PBE gives ZrHf3Si4 (Pmm2, #25) (pressure: 12 GPa) a largest Si–ligand distance in the first coordination shell of 2.940 Å and a dilatation ΔV/V of -9.309 %.
PBE predicts that Ni2GeSi (Pmc21, #26) has a largest Si–ligand distance in the first coordination shell of 2.787 Å.
PBEsol predicts that Ni4SiGe3 (Cm, #8) (-1.6% axial strain in the [100] direction) has a largest Si–ligand distance in the first coordination shell of 2.385 Å and an average strain perpendicular to the loading direction of 0.438 %.
r2SCAN gives Sn2Si3 (Cm, #8) (+1% (001) biaxial strain) a largest Si–ligand distance in the first coordination shell of 2.632 Å and an εzz (z normal to the (001) plane) of -0.662 %.
PBE predicts that HfTiSi2 (P21/m, #11) (+2% (100) biaxial strain) has a largest Si–ligand distance in the first coordination shell of 2.862 Å and an εzz (z normal to the (100) plane) of -1.043 %.
PBE predicts that SnSiO4 (C2) (-3% uniaxial strain along [001]) has a largest Si–ligand distance in the first coordination shell of 1.641 Å and an average strain perpendicular to the loading direction of 0.357 %.
PBEsol gives GeSi2 (Imm2, #44) (pressure: 0.5 GPa) a largest Si–ligand distance in the first coordination shell of 2.403 Å and a dilatation ΔV/V of -0.570 %.
r2SCAN predicts that BaSi6N8 (Imm2) (+1% biaxial strain in the (100) plane) has a largest Si–ligand distance in the first coordination shell of 1.767 Å and an εzz (z normal to the (100) plane) of -0.595 %.